DFT results

Within r2SCAN, SrAg2Si2 (I4/mmm) is found to have a lattice parameter a of 4.390 Å, a c lattice constant of 10.48 Å, a crystal density of 5.911 g/cm3 and a mean nearest-neighbour (NN) spacing of 2.647 Å. Measurements on it find a = 4.38, c = 10.48 Å (ThCr2Si2 type, X-ray diffraction) and a density of 5.94 g/cm³ (ThCr2Si2 type, X-ray density, X-ray diffraction).